DFT results

[r²SCAN+rVV10] amorphous Ge25Si25Te50 (remark: a learned potential made the glass; this method failed its lab check; its conductivities tend to be low): Allen-Feldman thermal conductivity (100 K) = 0.135 W/(m K), Allen-Feldman thermal conductivity (150 K) = 0.142 W/(m K), Allen-Feldman thermal conductivity (200 K) = 0.146 W/(m K), Allen-Feldman thermal conductivity (250 K) = 0.147 W/(m K), Allen-Feldman thermal conductivity (400 K) = 0.149 W/(m K), Allen-Feldman thermal conductivity (500 K) = 0.149 W/(m K)
[r²SCAN+rVV10] amorphous SnO2-Al2O3 (molar ratio 83:17) (remark: a learned potential made the glass; this method failed its lab check; its conductivities tend to be low): Allen-Feldman thermal conductivity (600 K) = 0.973 W/(m K)
[r²SCAN+rVV10] amorphous Si71Mg29 oxide (remark: a learned potential made the glass; this method failed its lab check; its conductivities tend to be low): Allen-Feldman thermal conductivity (600 K) = 1.19 W/(m K)
[r²SCAN+rVV10] amorphous Te62Ge23In15 (remark: a learned potential made the glass; this method failed its lab check; its conductivities tend to be low): Allen-Feldman thermal conductivity (100 K) = 0.131 W/(m K), Allen-Feldman thermal conductivity (150 K) = 0.136 W/(m K), Allen-Feldman thermal conductivity (200 K) = 0.138 W/(m K), Allen-Feldman thermal conductivity (250 K) = 0.139 W/(m K), Allen-Feldman thermal conductivity (400 K) = 0.140 W/(m K), Allen-Feldman thermal conductivity (500 K) = 0.141 W/(m K)
[r²SCAN+rVV10] amorphous Te33Se28Ge25As14 (remark: a learned potential made the glass; this method failed its lab check; its conductivities tend to be low): Allen-Feldman thermal conductivity (100 K) = 0.122 W/(m K), Allen-Feldman thermal conductivity (150 K) = 0.128 W/(m K), Allen-Feldman thermal conductivity (200 K) = 0.130 W/(m K), Allen-Feldman thermal conductivity (250 K) = 0.132 W/(m K), Allen-Feldman thermal conductivity (400 K) = 0.133 W/(m K), Allen-Feldman thermal conductivity (500 K) = 0.133 W/(m K)
[r²SCAN+rVV10] amorphous In2O3-SnO2-SiO2 (molar ratio 30.7:40.5:28.8) (remark: a learned potential made the glass; this method failed its lab check; its conductivities tend to be low): Allen-Feldman thermal conductivity (600 K) = 0.762 W/(m K)
[r²SCAN+rVV10] amorphous Al2O3-Na2O-P2O5-SiO2 (molar ratio 49.1:22.7:10:18.2) (remark: a learned potential made the glass; this method failed its lab check; its conductivities tend to be low): Allen-Feldman thermal conductivity (600 K) = 1.13 W/(m K)
[r²SCAN+rVV10] amorphous P2O5-doped SiO2 (12.4 mol% P2O5) (remark: a learned potential made the glass; this method failed its lab check; its conductivities tend to be low): Allen-Feldman thermal conductivity (600 K) = 1.08 W/(m K)
[r²SCAN+rVV10] amorphous SiO2-TiO2-SrO (molar ratio 66:25:9) (remark: a learned potential made the glass; this method failed its lab check; its conductivities tend to be low): Allen-Feldman thermal conductivity (100 K) = 0.441 W/(m K), Allen-Feldman thermal conductivity (150 K) = 0.600 W/(m K), Allen-Feldman thermal conductivity (200 K) = 0.708 W/(m K), Allen-Feldman thermal conductivity (250 K) = 0.786 W/(m K), Allen-Feldman thermal conductivity (400 K) = 0.925 W/(m K), Allen-Feldman thermal conductivity (500 K) = 0.976 W/(m K)
[r²SCAN+rVV10] amorphous TiO2-SiO2-La2O3-Nb2O5 (molar ratio 57.5:27.6:7.5:7.5) (remark: a learned potential made the glass; this method failed its lab check; its conductivities tend to be low): Allen-Feldman thermal conductivity (100 K) = 0.421 W/(m K), Allen-Feldman thermal conductivity (150 K) = 0.594 W/(m K), Allen-Feldman thermal conductivity (200 K) = 0.720 W/(m K), Allen-Feldman thermal conductivity (250 K) = 0.812 W/(m K), Allen-Feldman thermal conductivity (400 K) = 0.969 W/(m K), Allen-Feldman thermal conductivity (500 K) = 1.02 W/(m K)
[r²SCAN+rVV10] amorphous Se37Ge34As29 (remark: a learned potential made the glass; this method failed its lab check; its conductivities tend to be low): Allen-Feldman thermal conductivity (600 K) = 0.189 W/(m K)
[r²SCAN+rVV10] amorphous Se66Te23Ge11 (remark: a learned potential made the glass; this method failed its lab check; its conductivities tend to be low): Allen-Feldman thermal conductivity (600 K) = 0.128 W/(m K)
[r²SCAN+rVV10] amorphous HfO2-La2O3 (molar ratio 67.5:32.5) (remark: a learned potential made the glass; this method failed its lab check; its conductivities tend to be low): Allen-Feldman thermal conductivity (100 K) = 0.415 W/(m K), Allen-Feldman thermal conductivity (150 K) = 0.554 W/(m K), Allen-Feldman thermal conductivity (200 K) = 0.651 W/(m K), Allen-Feldman thermal conductivity (250 K) = 0.717 W/(m K), Allen-Feldman thermal conductivity (400 K) = 0.818 W/(m K), Allen-Feldman thermal conductivity (500 K) = 0.847 W/(m K)
[r²SCAN+rVV10] amorphous Si0.89Zr0.11ON0.67 (remark: a learned potential made the glass; this method failed its lab check; its conductivities tend to be low): Allen-Feldman thermal conductivity (600 K) = 1.22 W/(m K)
[r²SCAN+rVV10] amorphous Ge20Se30Si50 (remark: a learned potential made the glass; this method failed its lab check; its conductivities tend to be low): Allen-Feldman thermal conductivity (100 K) = 0.214 W/(m K), Allen-Feldman thermal conductivity (150 K) = 0.245 W/(m K), Allen-Feldman thermal conductivity (200 K) = 0.261 W/(m K), Allen-Feldman thermal conductivity (250 K) = 0.270 W/(m K), Allen-Feldman thermal conductivity (400 K) = 0.281 W/(m K), Allen-Feldman thermal conductivity (500 K) = 0.284 W/(m K)
[r²SCAN+rVV10] amorphous TiO2-ZrO2-Ta2O5 (molar ratio 54.1:37.8:8.1) (remark: a learned potential made the glass; this method failed its lab check; its conductivities tend to be low): Allen-Feldman thermal conductivity (600 K) = 1.21 W/(m K)
[r²SCAN+rVV10] amorphous Se92Sn8 (remark: a learned potential made the glass; this method failed its lab check; its conductivities tend to be low): Allen-Feldman thermal conductivity (100 K) = 0.122 W/(m K), Allen-Feldman thermal conductivity (150 K) = 0.128 W/(m K), Allen-Feldman thermal conductivity (200 K) = 0.130 W/(m K), Allen-Feldman thermal conductivity (250 K) = 0.131 W/(m K), Allen-Feldman thermal conductivity (400 K) = 0.133 W/(m K), Allen-Feldman thermal conductivity (500 K) = 0.133 W/(m K)
[r²SCAN+rVV10] amorphous Al20La20O60 (remark: a learned potential made the glass; this method failed its lab check; its conductivities tend to be low): Allen-Feldman thermal conductivity (600 K) = 0.895 W/(m K)
[r²SCAN+rVV10] amorphous Hf0.56La0.27Si0.17O1.05N0.54 (remark: a learned potential made the glass; this method failed its lab check; its conductivities tend to be low): Allen-Feldman thermal conductivity (100 K) = 0.369 W/(m K), Allen-Feldman thermal conductivity (150 K) = 0.494 W/(m K), Allen-Feldman thermal conductivity (200 K) = 0.588 W/(m K), Allen-Feldman thermal conductivity (250 K) = 0.656 W/(m K), Allen-Feldman thermal conductivity (400 K) = 0.766 W/(m K), Allen-Feldman thermal conductivity (500 K) = 0.801 W/(m K)
[r²SCAN+rVV10] amorphous HfO2-SrO-Ta2O5 (molar ratio 61.4:32.8:5.8) (remark: a learned potential made the glass; this method failed its lab check; its conductivities tend to be low): Allen-Feldman thermal conductivity (100 K) = 0.384 W/(m K), Allen-Feldman thermal conductivity (150 K) = 0.507 W/(m K), Allen-Feldman thermal conductivity (200 K) = 0.597 W/(m K), Allen-Feldman thermal conductivity (250 K) = 0.662 W/(m K), Allen-Feldman thermal conductivity (400 K) = 0.764 W/(m K), Allen-Feldman thermal conductivity (500 K) = 0.795 W/(m K)
[r²SCAN+rVV10] amorphous Ge34Sb34Te32 (remark: a learned potential made the glass; this method failed its lab check; its conductivities tend to be low): Allen-Feldman thermal conductivity (600 K) = 0.163 W/(m K)
[r²SCAN+rVV10] amorphous Al2O3-SiO2-HfO2 (molar ratio 35.1:47.3:17.6) (remark: a learned potential made the glass; this method failed its lab check; its conductivities tend to be low): Allen-Feldman thermal conductivity (100 K) = 0.417 W/(m K), Allen-Feldman thermal conductivity (150 K) = 0.616 W/(m K), Allen-Feldman thermal conductivity (200 K) = 0.765 W/(m K), Allen-Feldman thermal conductivity (250 K) = 0.875 W/(m K), Allen-Feldman thermal conductivity (400 K) = 1.07 W/(m K), Allen-Feldman thermal conductivity (500 K) = 1.13 W/(m K)
[r²SCAN+rVV10] amorphous Al0.39Si0.31Hf0.21Zr0.09O0.83N0.65 (remark: a learned potential made the glass; this method failed its lab check; its conductivities tend to be low): Allen-Feldman thermal conductivity (600 K) = 1.11 W/(m K)
[r²SCAN+rVV10] amorphous C0.5Si0.5 (mass density 2.539 g cm⁻³) (remark: a learned potential made the glass; the glass is under strong stress; this method failed its lab check; its conductivities tend to be low): Allen-Feldman thermal conductivity (100 K) = 0.514 W/(m K), Allen-Feldman thermal conductivity (150 K) = 0.814 W/(m K), Allen-Feldman thermal conductivity (200 K) = 1.03 W/(m K), Allen-Feldman thermal conductivity (250 K) = 1.17 W/(m K), Allen-Feldman thermal conductivity (400 K) = 1.39 W/(m K), Allen-Feldman thermal conductivity (500 K) = 1.45 W/(m K)